Computed values

r2SCAN gives La2Cu3Zn2 [C2/m] an electron occupation of the 3d subshell per zinc atom of 9.9 and a DOS-weighted average of E − E$_F$ over occupied Zn 3d states of -7.50 eV.

HSE06 gives Br1 Cl1 Cs4 H2 [#10] a computed band-gap energy of 4.07 eV.

r2SCAN predicts that Nb$_2$AlC MAX phase [#194] has an imaginary dielectric function ε$_2$ (interband only) at 3 eV of 22 and an imaginary dielectric function ε$_2$ (interband only) at 5 eV of 14.

r2SCAN gives Ta1 V1 W2 [#216] a reflectivity (450 nm) of 54 %, a reflectivity (550 nm) of 55 %, a reflectivity (633 nm) of 53 % and a reflectivity (650 nm) of 53 %.

r2SCAN gives B2 Rh5 Sc2 Ti1 [#127] a computed band-gap energy of 0.00 eV.

r2SCAN predicts that LaMoO4Br [Pc] has a bulk/shear modulus ratio of 2.29, a longitudinal sound velocity of 4.54 km s⁻¹, a transverse sound velocity of 2.38 km s⁻¹, an average sound speed v$_{avg}$ of 2.67 km s⁻¹, a characteristic Debye temperature Θ of 310 K and a minimum lattice thermal conductivity of 0.79 W/m-K.

r2SCAN predicts that Mn9 Mo2 Sc1 [#5] has a bare plasma frequency ω$_{pl}$ of 1.47 eV, a Fermi velocity v$_F$ (rms) of 1.36 ×10⁵ m/s, an interconnect figure of merit ρλ of 33.8 ×10⁻¹⁶ Ω m², a minimum plasma frequency of 0.89 eV, a maximum Drude plasma frequency of 2.06 eV and a resistivity scaling figure of merit ρλ for the best axis of 18.1 ×10⁻¹⁶ Ω m².

r2SCAN+rVV10 predicts that Ca3 Sn1 Te4 [#65] has a VBM-referenced center of mass of the occupied Te 5p partial DOS of -1.92 eV.

r2SCAN gives F6 K3 Rh1 [#12] a mean Bader basin volume V$_{Bader}$ of K of 19.7 Å³, a mean Bader basin volume V$_{Bader}$ of Rh of 11.9 Å³ and a mean Bader basin volume V$_{Bader}$ of F of 15.9 Å³.

r2SCAN gives Co1 Rh3 Y4 [#123] a log-log slope of magnetic moment versus volume of 1.95 and a hydrostatic bulk modulus of 103 GPa.

r2SCAN+rVV10 gives La4Sb2AsSe [P2/m] a DOS-weighted average of E − E$_F$ over occupied Sb 5p states of -2.17 eV, an electron occupation of the 4s subshell per arsenic atom of 1.5, a DOS-weighted average of E − E$_F$ over occupied As 4s states of -10.46 eV, an electron occupation of the 4p subshell per arsenic atom of 3.8, a DOS-weighted average of E − E$_F$ over occupied As 4p states of -2.49 eV and an electron occupation of the 4p subshell per selenium atom of 4.6.

HSE06 gives Cl5 P4 S4 Ta1 [#2] a computed direct gap E$_g$^dir of 2.54 eV, a bandgap calculated with spin–orbit coupling (SOC) of 2.47 eV and a computed E$_g$^dir (with SOC) of 2.47 eV.